compound, space group, case, functional, result, lab value
cubic MoV, Pm3̄m, -, DFT (r2SCAN), lattice constant a 3.057 Å; density 8.538 g/cm³; mean distance to the nearest neighbour 2.647 Å; shortest distance between two atoms 2.647 Å, -
Sc4InAl, P-6m2, -, DFT (r2SCAN), lattice constant a 4.963 Å; lattice constant c 6.234 Å; density 4.016 g/cm³; mean distance to the nearest neighbour 2.923 Å; shortest distance between two atoms 2.866 Å, -
rhombohedral W₆Ti, R3̄m, -, DFT (r2SCAN), lattice constant a 4.471 Å; lattice constant c 19.19 Å, -
hexagonal Nb₂CN, P6̄m2, -, DFT (r2SCAN), lattice constant a 3.036 Å; lattice constant c 10.95 Å, -
orthorhombic SnAgScS₄, Imma, "Se(S) (next to 1 Ag, 1 Sc and 2 Sn), 1 in every 16 substituted", DFT (r2SCAN), lattice constant a 7.589 Å; lattice constant b 7.662 Å; lattice constant c 10.82 Å; mean distance from the doped site to its 4 nearest neighbours 2.708 Å; change in volume per atom 0.883 %, -
tetragonal AlCo₄Mn₃, I4/mmm, -, DFT (r2SCAN), lattice constant a 4.001 Å; lattice constant c 11.38 Å, -
WPtCu, P4/nmm, -, DFT (r2SCAN), lattice constant a 2.753 Å; lattice constant c 11.22 Å; density 17.27 g/cm³; mean distance to the nearest neighbour 2.630 Å; shortest distance between two atoms 2.475 Å, -
hexagonal Ru₂B₃, P6₃/mmc, "P(B) (6-fold site), 1 in every 24 substituted", DFT (r2SCAN), lattice constant a 2.938 Å; lattice constant c 12.78 Å; mean distance from the doped site to its 6 nearest neighbours 2.261 Å; change in volume per atom 2.185 %, -
orthorhombic nickel(II) metavanadate, Amm2, -, hybrid DFT (HSE06), lattice constant a 5.132 Å; lattice constant b 5.440 Å; lattice constant c 9.325 Å; density 3.273 g/cm³; mean distance to the nearest neighbour 1.736 Å; shortest distance between two atoms 1.549 Å, -
rhombohedral ordered Ga₀.₈₇₅Al₀.₁₂₅Sb, R3m, -, DFT (r2SCAN), lattice constant a 4.343 Å; lattice constant c 84.96 Å, -
tetragonal SnGaAg₂Sr, I4mm, "Zn(Ag), 1 in every 10 substituted", DFT (r2SCAN), lattice constant a 4.637 Å; lattice constant c 10.93 Å; mean distance from the doped site to its 4 nearest neighbours 2.653 Å; change in volume per atom -0.588 %, -
bcc chromium metal, -, -, DFT (r2SCAN), lattice constant a 2.820 Å, "a = 2.885 Å (293 K, X-ray diffraction)"
monoclinic PtHfSe₃Te, Cm, -, r2SCAN+D3(BJ), lattice constant a 25.88 Å; lattice constant b 3.765 Å; lattice constant c 6.271 Å; density 8.180 g/cm³; mean distance to the nearest neighbour 2.569 Å; β of the conventional cell 101.2 °, -
fergusonite lutetium orthotantalate, C2/c, "La(Lu), 1 in every 4 substituted", hybrid DFT (HSE06), lattice constant a 7.005 Å; lattice constant b 11.02 Å; lattice constant c 5.062 Å; mean distance from the doped site to its 8 nearest neighbours 2.450 Å; change in volume per atom 3.710 %, -
B11 AuTi, P4/nmm, "Pd(Ti), 1 in every 16 substituted", DFT (r2SCAN), lattice constant a 3.334 Å; lattice constant c 6.056 Å; mean distance from the doped site to its 14 nearest neighbours 3.005 Å; change in volume per atom -0.001 %, -
YbIn2O4, R-3m, -, DFT (PBEsol), lattice constant a 3.603 Å; lattice constant c 26.82 Å; density 7.710 g/cm³; mean distance to the nearest neighbour 2.083 Å; mean distance from Yb to its 6 nearest neighbours 2.342 Å, -